Calculated properties

According to r2SCAN on PBEsol geometries, Re_Ru at a basal <a>-type edge dislocation in hexagonal Ru (ruthenium metal) [P6_3/mmc] (Burgers vector 1/3⟨11-20⟩, line along ⟨1-100⟩, glide plane (0001), one defect per 9.3 Å of line) (remark: this method missed its lab check in other metals) has a binding energy to the dislocation (positive if they attract) of 0.14 eV.
At the HSE06-D3(BJ)//r2SCAN+rVV10 with a CCSD(T) cluster correction level, the etch step (*O)2SiF2 + HF(g) + HF(g) → (*O)SiF3 + *OH + HF(g) (HF breaking the Si-O back bond, with a second HF as the proton's relay; once the site has reacted with 1 HF) on a-SiO2 with a free-OH surface coverage of 1.4 groups/nm² (at the Si that starts bonded to F at 1.58, F at 1.58, O at 1.59 and O at 1.60 Å, whose 1.60 Å bond breaks, 1.45 nm² cell) (remark: not checked against measurements; a lower adsorbed state, with the proton already passed, may exist; one patch of a glass that a learned potential made; one site of one small amorphous model; the surface is metastable, as it has a lower form) shows a co-adsorption energy of both molecules before reaction (negative if bound) of -0.79 eV.